Computed values

Crystal, Space group, Case, Theory, Remark, Result
orthorhombic La₂IrAu₃Ga₄, "C222, No. 21", "Ag_Au center (5-fold site), 1/9 substitution", PET-OMAD-S (machine-learned potential), -, energy of substitution 0.83 eV
Hf2Se3Te, Cm, "neutral Cu interstitial, 36-atom cell, from the pure elements", TM, doubtful: it includes the strain energy of another functional's geometry, formation energy E_f 0.63 eV
monoclinic V₉Mo₂, "C2/m, No. 12", -, r2SCAN, -, unit-cell edge length a 12.45 Å; b lattice parameter 4.287 Å; lattice constant c 6.490 Å; ρ 7.193 g/cc; average distance from each atom to its closest neighbor 2.545 Å; conventional-cell β 119.9 °
tetragonal Fe₃O₄, "I4₁/amd, No. 141", "Bi_Fe center (4-fold site), 1/12 substitution", LAK, -, "near-Fermi-level density of states (DOS, window half-width ≈ 0.4 eV) 0.468 states/eV per atom; near-EF spin polarization -99.99 %; M_tot per cell 51 μ_B; highest spin magnetic moment among all atomic sites 4.069 μ_B"